DFT results

OFR2 predicts that Sb3Se2S (P1, No. 1) (remark: doubtful: it includes the strain energy of another functional's geometry) has an energy of mixing ΔE_mix (reference states: SbSe and SbS, both in space group Imm2) of 2.821 meV per atom.